[r²SCAN] ZnSe (F-43m), in shear on (111) along [1-10], other stresses relaxed: shortest Zn–Se bond length at peak stress among bonds present in the unstrained crystal = 2.43 angstrom, maximum Zn–Se bond length at peak stress (bonds as defined in the unstrained crystal) = 2.57 angstrom